DFT results

Crystal  Case  Theory  Remark  Result
monolayer H-WTe2 on a polar monolayer of α-In2Se3  2×2 on √3×√3 cells, rotated by 30°, the polar layer strained to fit, the polar layer's dipole away from H-WTe2, which lies on its sixfold side  optB86b-vdW  not checked against measurements; rough, as the gap is nearly or fully closed  interlayer binding energy 19.73 meV/Å²; interlayer spacing between the facing atomic planes 3.490 Å; electrostatic potential step (vacuum above minus below) -0.591 V
clean amorphous InGaZnO₄  C atom (in CH3; bonded to 3 H, and to O of the surface) of reacted AlMe2Cl (split into CH3AlCl (on O) and CH3 (on O)), at a coverage of 0.86/nm²  PBEsol ΔSCF on r²SCAN+rVV10 geometries  its lab check passed, but had no case like this; one small patch, and a learned potential made the glass; other products may be lower  core-level C 1s binding energy (from the vacuum level of the adsorbate-free surface, calibrated to one measured line) 292.40 eV
single cobalt atom on the (100) face of copper  -  transition-state theory on PBEsol with r²SCAN+rVV10's prefactor  the same calculation in r2SCAN+rVV10 missed its lab check on barriers  rate per path of hopping in the easiest direction (25 °C) 0.58 s⁻¹; rate per path of hopping in the easiest direction (100 °C) 220 s⁻¹; rate per path of hopping in the easiest direction (250 °C) 190000 s⁻¹; rate per path of hopping in the easiest direction (400 °C) 7.9e+06 s⁻¹
reaction Ni(Cp)* → Ni* + (Cp)* on Al/Ni-terminated NiAl(110) precovered with 12.8 Al per nm²  0.94 nm² of surface per periodic cell  r²SCAN+rVV10//rev-vdW-DF2  this method puts whole depositions too far uphill; the surface itself rearranges  reaction energy (each species adsorbed separately) -0.03 eV